Calculated properties

2H-NbTe₂ / r2SCAN+rVV10 / modulus of elasticity in shear: 21.7 GPa / modulus of elasticity: 53.4 GPa / Poisson ratio (ν): 0.23 / mass density: 7.02 g/cc / hydrostatic bulk modulus: 26.6 GPa / universal anisotropic index: 2.1; vs experiment: NbTe2 (hexagonal): density = 7.6 g/cm³ (298 K)